Formula	System	Theory	Remark	Result
reaction of HF with SiF₃–N(CH₃)₂ (model compound for SiCN) that cleaves the Si–N linkage in aqueous solution	microsolvated by 3 extra waters, 1 mol/L etchant, associative route	LC-ωPBE-D3(BJ)/SMD//B3LYP-D4	this method missed its lab check; rough, as its top isn't a saddle; ωB97M-V's Si-N barriers are far below those from measured etch rates	effective activation Gibbs energy at 25 °C (maximum rise above the lowest preceding minimum, reactants included) 64.6 kJ/mol; base-10 logarithm of the per-bond Eyring rate in s⁻¹ at 25 °C and an etchant concentration of 1 mol L⁻¹ 1.5
Si–N bond cleavage in SiF₃-N(CH₃)SiH₃ (a cluster model of SiCN) by OH⁻ in aqueous solution	associative alternative to the lowest reaction path identified, at 1 M etchant with 3 more explicit waters	PBE0-D3(BJ)/SMD//B3LYP-D4	this method missed its lab check; ωB97M-V's Si-N barriers are far below those from measured etch rates	effective activation Gibbs energy at 25 °C (maximum rise above the lowest preceding minimum, reactants included) 46.6 kJ/mol